Calculated properties

| crystal | method | remark | mass density [g/cm³] | E [GPa] | average number of nearest neighbors per cation | bond length averaged over all bonds [angstrom] | energy of formation ΔE_f [eV per atom] |
|---|---|---|---|---|---|---|---|
| amorphous Zn0.7In0.13Ga0.12Sn0.05O1.175 | r²SCAN+rVV10 | a learned potential made the glass | 5.834 | 100 | 4.46 | 2.004 | -1.66 |